Computed values

OH adsorbate layer on the Si termination of C49-TiSi2(021) (axis convention a < c < b), cell cross-section 1.36 nm^2 by r2SCAN+rVV10//rev-vdW-DF2 (remark: not checked against measurements; the surface itself rearranges) -> integral formation energy per adsorbate at 9.6 nm⁻², H2O(g)/H2(g) references -1.25 eV, integral formation energy per adsorbate at 11.1 nm⁻², H2O(g)/H2(g) references -1.23 eV, integral formation energy per adsorbate at 17.7 nm⁻², H2O(g)/H2(g) references -1.17 eV
an adlayer of BH on Rh(211), 1.07 nm² cell by optB88-vdW//rev-vdW-DF2 -> integral formation energy per adsorbate at 0.9 nm⁻², BH3(g)/H2(g) references -2.13 eV, integral formation energy per adsorbate at 3.7 nm⁻², BH3(g)/H2(g) references -2.08 eV, integral formation energy per adsorbate at 5.6 nm⁻², BH3(g)/H2(g) references -2.04 eV, integral formation energy per adsorbate at 11.2 nm⁻², BH3(g)/H2(g) references -1.87 eV, integral formation energy per adsorbate at 16.9 nm⁻², BH3(g)/H2(g) references -1.70 eV, integral formation energy per adsorbate at 18.7 nm⁻², BH3(g)/H2(g) references -1.61 eV
C5H5 adsorbate layer on the molybdenum (110) surface, cell cross-section 1.75 nm^2 by RPBE//rev-vdW-DF2 (remark: not checked against measurements) -> integral formation energy per adsorbate at 0.6 nm⁻², CH4(g)/H2(g) references 5.27 eV, integral formation energy per adsorbate at 1.1 nm⁻², CH4(g)/H2(g) references 5.31 eV, integral formation energy per adsorbate at 1.7 nm⁻², CH4(g)/H2(g) references 5.35 eV, integral formation energy per adsorbate at 2.3 nm⁻², CH4(g)/H2(g) references 5.44 eV, integral formation energy per adsorbate at 2.9 nm⁻², CH4(g)/H2(g) references 5.62 eV, integral formation energy per adsorbate at 3.4 nm⁻², CH4(g)/H2(g) references 5.95 eV
atomic F adlayer on Al/Ni-terminated NiAl(110), cell cross-section 0.94 nm^2 by RPBE//rev-vdW-DF2 (remark: not checked against measurements; the surface itself rearranges; lies above a mixture of thinner and denser layers in rev-vdW-DF2; may be far too high, as forms that rebuild the surface were set aside) -> integral formation energy per adsorbate at 14.9 nm⁻², referred to gaseous F2 -3.40 eV